DFT results

Task: estimate the DFT-r2SCAN result for CdZn4SSe4 (R3m).
Answer: hole mass (harmonic mean over directions) 0.410 m_e